Simulation summary

Q: What does hybrid DFT (HSE06) give for ZnHgTe2 (11-20) [#160] (thickness t = 11.3 Å)?
A: The calculated smallest direct gap is 1.478 eV.

Task: estimate the DFT-PBE result for Sb substituting for Se (site 2 of 3) in Hg2SSe [#156] (1 in every 9 substituted) (remark: doubtful: the moment doesn't fit the electron count, so bands are partly filled on this k-mesh).
Answer: net μ_spin per cell 0.683 Bohr magnetons and maximum spin magnetic moment on a single atom 0.097 Bohr magnetons

Q: What does PET-OMat-S (machine-learned potential) give for NiHf4P (101) [#124] (thickness t = 4.0 Å)?
A: The E_surf is 1.70 J/m^2.

Q: What does RPBE give for N substituting for O in ReO3-type tungsten(VI) oxide (1 in every 24 substituted)?
A: The net μ_spin per cell is 1 Bohr magnetons and the maximum spin magnetic moment on a single atom is 0.455 Bohr magnetons.